At the rev-vdW-DF2 level, a two-dimensional (2D) nanosheet of Sb2Se2Te (space group R3m) (layer number N = 1) (remark: doubtful) shows an E_vac − E_VBM of 5.7 eV.
At the GGA-PBE level, 3R-MoS2 (space group R3m) (remark: doubtful: it includes the strain energy of another functional's geometry) shows an enthalpy of formation of -0.9 eV per atom. In the lab, MoS2 (P63/mmc) shows a formation enthalpy of -276 kJ/mol.
According to GGA-PBEsol, a Bi(Se) center (site 1 of 2) in Cd3S2Se (space group Cm) (doped with 25% bismuth) (remark: doubtful) has a total spin magnetic moment of the cell of 0.114 Bohr magnetons and a largest local spin magnetic moment μ_spin of 0.032 Bohr magnetons.
According to LDA, kesterite-type SnZnCu2S4 has a calculated occupied-unoccupied gap of 0.203 eV.
According to GGA-PBE, the (010) surface of Hf4ZrN5 (space group Immm) (4.5 Å film) has a work function φ of 2.8 eV.
According to HSE06@PBE, ZnCdMg6O8 (space group P4/mmm) has a calculated largest spacing between adjacent energy levels near the Fermi level of 2.888 eV and a calculated occupied-unoccupied gap of 2.888 eV.
At the r²SCAN level, a V(As)× center (site 2 of 5) in Ga3In3As5Sb (space group P3m1) (48-atom host supercell) shows a calculated occupied-unoccupied gap of 0.000 eV.
At the PBE+D3(BJ) level, a sheet of TiVS4 (space group P2/m) (1 layer) shows an energy of cleavage of 0.6 J/m2.
At the PBEsol+D3 level, a two-dimensional (2D) nanosheet of BiSbSe2Te (space group R3m) (layer number N = 1) shows a conduction band minimum below the vacuum level of 4.5 eV.
At the r²SCAN level, LaB2O4Br (space group P-1) shows a mass density of 4.476 g/cc, an avg. NN distance r_NN of 1.686 Å, a unit-cell edge length a of 4.247 Å, a cell parameter along the b axis of 6.659 Å, a length of lattice vector c of 8.483 Å and an average distance between each Br atom and its closest neighbour of 2.966 Å.
At the PBE+D3(BJ) level, a two-dimensional (2D) nanosheet of GaIn3TeSe3 (space group Cm) (layer number N = 1) (remark: doubtful) shows a conduction band minimum below the vacuum level of 4.3 eV.
According to PBE+D3(BJ), a two-dimensional (2D) nanosheet of BiLaO2I2 (space group P4mm) (3-layer slab) has an avg. NN distance r_NN of 2.724 Å, a vertical distance between the top and bottom atoms of 24.31 Å and an average interlayer distance d of 9.069 Å.
According to PW91, the IrScSi3 (100) surface (space group I4mm) (film 4.1 angstroms in thickness) has a work function φ of 4.7 eV.
At the r2SCAN+rVV10 level, the β-MoB (001) surface (film 10.7 angstroms in thickness) shows a work function φ of 4.3 eV.
According to GFN1-xTB (tight binding), In4SbP3 (space group P-43m) has a bulk modulus B_0 of 62 GPa.
According to GGA-PBE, NiIrGeSi (space group Pmm2) has a mean Ir–neighbor distance (10 nearest neighbors) of 2.671 Å.